We ran PBE0-D3(BJ) on gaseous ReBr (remark: a ground state's spin is unsure) and found that its energy of the septet relative to the quintet is -28.2 kJ/mol.
We ran r2SCAN+rVV10 on the etch step (*Si)(*SiH)SiH2 + H(g) → (*SiH)SiH3 + *Si• (H• breaking the Si-Si back bond; once the site has reacted with 1 H2) on Si(110), with one H on each top Si atom (1.25 nm² cell) and found that its change Δp in the outward component of the cell's electric dipole moment from the starting surface to the final state with products adsorbed is -0.03 e Å.
When the decomposition of adsorbed MoO((CH3)3CN) to adsorbed Mo((CH3)3CN) and adsorbed O on Mo(111) is calculated with optB88-vdW//rev-vdW-DF2 (remark: the same calculation in rev-vdW-DF2 missed its lab check), the activation energy from the adsorbed reactant is 1.15 eV.
We ran r2SCAN on Cr substituting for Ga at the As core of a 30° Shockley partial in GaAs (space group F-43m) (Burgers vector 1/6⟨112⟩, line along ⟨110⟩, glide plane (111), core structure: glide set, with its core atoms paired along the line, one defect per 16.0 Å of line) (remark: not checked against measurements; includes the potential of a charged line, which depends on the cell) and found that its charge transition level ε(0/-1) at the dislocation core, relative to the bulk VBM is 0.22 eV.
When the band of the torsion of NH3 bonded to Al (mixed with the motion of the slab's own bonds; one mode per cell) on AlN(0001), with NH2 on three in four of the top Al atoms and NH3 on the rest (1.0 nm² cell) is calculated with r2SCAN+rVV10 (remark: not checked against measurements; the slab has an unscreened polarization field), the IR intensity per cell with the field normal to the surface is 4.1 km/mol.
We ran HSE06 on a B dopant on a Ga site in hexagonal GaN (charge +1, spin 1/2, about C3v symmetry, nucleus: Ga with 4 N at 1.95 Å, 4.35 Å from the atom with the most spin, mean of 6 alike) (remark: the isotropic part lacks core polarization) and found that its ⁶⁹Ga isotropic hyperfine coupling is -5.71 MHz and its Ga-69 dipolar hyperfine constant A_dip (A∥ = A_iso + 2A_dip) is 0.79 MHz.
When polar orthorhombic (Pca21) Hf0.25Zr0.75O2 with Sr on 3.12% of the cation sites and compensating vacancies on 1.56% of the O sites (stress-free, one quasi-random Zr24Hf7SrO63 cell) is calculated with HSE06, the direction-averaged clamped-strain static permittivity is 24.1, the low-frequency dielectric constant along [100], the long axis, at constant strain is 20.8, the clamped static relative permittivity along b is 25.4 and the static relative permittivity εr along the polar c-axis at constant strain is 26.2.
We ran a collision-limit estimate on PBE0-D3(BJ) on the gas-phase reaction SiMe3I → SiMe3 + I (remark: not checked against measurements) and found that its upper-limit estimate of log10(k∞ / s⁻¹) at T = 200 °C is -19.9, its upper-limit estimate of log10(k∞ / s⁻¹) at T = 300 °C is -13.6 and its upper-limit estimate of log10(k∞ / s⁻¹) at T = 400 °C is -9.1.
We ran transition-state theory on ωB97M-V//r2SCAN+rVV10 on the reaction [C5H7O2]* + Ru(tmm)(CO)3 → [C5H7O2]Ru(tmm)(CO)2* + CO (Ru(tmm)(CO)3 = tricarbonyl(trimethylenemethane)ruthenium) at a full inhibitor layer of acetylacetone (enol) (bound by Hacac + NH2* → C5H7O2* + NH3; 3.4 per nm²) on non-crystalline Si3N4 with 4.3 surface NH2 and 4.3 surface NH per square nanometer (surface cell area 1.16 nm², p = 10 Pa) (remark: not checked against measurements; from a constrained structure, not a true saddle; its edge-sharing tetrahedra may be unusually reactive; one patch of a glass that a learned potential made; the slab has a lower form; with estimated vibrations) and found that its Ea(from adsorbed state, 250 °C) in the Arrhenius rate law is 1.96 eV, its log10(k/s⁻¹) from the adsorbed state at 250 °C is -5.4, its decadic logarithm of the reverse reaction rate constant, k in s⁻¹, at 250 °C is 3.3 and its log10 of the reaction probability per surface collision at 250 °C is -19.0.
When a vacant O site paired with an Al dopant on a Hf site in monoclinic HfO2 (energetically preferred configuration in each charge state) is calculated with HSE06 (remark: the supercell may bias an open shell's anisotropy; its two charges lie on unlike sites or axes; not checked against measurements), the defect level E(0/-1) − Ev, hydrostatic strain with ΔV/V₀ = -1.5% is 4.561 eV, the defect level E(0/-1) − Ev, hydrostatic strain with ΔV/V₀ = +1.5% is 4.618 eV, the thermodynamic transition level ε(0/-1) relative to the valence band maximum under -2% biaxial strain in the (001) plane is 4.567 eV, the thermodynamic transition level ε(0/-1) relative to the valence band maximum under +2% biaxial strain in the (001) plane is 4.607 eV, the defect level E(0/-1) − Ev, uniaxially stressed along [100] to -1% strain is 4.609 eV and the defect level E(0/-1) − Ev, uniaxially stressed along [100] to +1% strain is 4.557 eV.
When dissociative electron attachment to gas-phase HfCl2(OH) forming OH⁻ and HfCl2 is calculated with CCSD(T)//ωB97X-D3(BJ) (remark: not checked against measurements; spin-contaminated), the thermodynamic threshold energy at 0 K is 3.87 eV.
When the reaction O-H* + HfCl4 → O-HfCl3* + HCl at a full inhibitor layer of (3-aminopropyl)triethoxysilane (bound by APTES + H* → SiC7H18NO2* + C2H6O; 1.4 per nm²) on a-SiO2 with a surface OH coverage of 4.1 per nm² (surface cell area 1.45 nm², p = 10 Pa) is calculated with transition-state theory on optB88-vdW//r2SCAN+rVV10 (remark: not checked against measurements; from a constrained structure, not a true saddle; one patch of a glass that a learned potential made; the products lie above the transition state; the slab has a lower form; with estimated vibrations), the log10(r_net / s⁻¹) per site at 150 °C, competing reactions neglected is 4.2, the log10(r_net / s⁻¹) per site at 250 °C, competing reactions neglected is 4.1 and the log10(r_net / s⁻¹) per site at 350 °C, competing reactions neglected is 4.0.
We ran transition-state theory on r2SCAN+rVV10 on tricarbonyl(trimethylenemethane)ruthenium adsorbed on a full inhibitor layer of ethanethiol (bound by EtSH → C2H5S* + ½ H2; 6.3 per nm²), less one molecule per cell, on bare Ru(0001) (1.57 nm² cell) (remark: not checked against measurements; with estimated vibrations) and found that its log10 of the rate coefficient for molecular desorption in s⁻¹ at 150 °C is 12.7.
We ran scalar-relativistic r2SCAN on an isolated pair of neutral Si and Mo atoms (lowest electronic state found, spin-unrestricted) and found that its expectation value of the S² operator with the atoms 1.1 Å apart is 2.01, its expectation value of the S² operator with the atoms 1.2 Å apart is 2.01, its expectation value of the S² operator with the atoms 1.3 Å apart is 6.02, its expectation value of the S² operator with the atoms 1.4 Å apart is 6.02, its expectation value of the S² operator with the atoms 1.5 Å apart is 6.03 and its expectation value of the S² operator with the atoms 1.6 Å apart is 6.04.
We ran rev-vdW-DF2//r2SCAN+rVV10 on the reaction H(surface) + 1/2 F2(g) → F(surface) + 1/2 H2(g) on 4H-SiC(0001), with one H on each top Si atom, after replacing 6.1 H per nm² by F (0.98 nm² cell) (remark: r2SCAN+rVV10 missed its lab check on metals; on the hexagonally stacked one of this polytype's two terraces) and found that its mean energy change of the reaction on going from zero to this coverage is -3.97 eV.
When the gas-phase ion-pair formation e⁻ + HNEt2 → NEt2⁺ (rearranged) + H⁻ + e⁻ (parent molecule: diethylamine) is calculated with PBE0-D3(BJ)//ωB97X-D3(BJ) (remark: not checked against measurements), the thermodynamic threshold energy at 0 K is 8.37 eV.